Calculated properties

According to r²SCAN+rVV10, HfTeSe [C2/m] has a ΔH_f of -1.26 eV atom⁻¹.
According to r2SCAN meta-GGA, La3CdP3Te [R3m] has a ΔH_f of -1.48 eV atom⁻¹.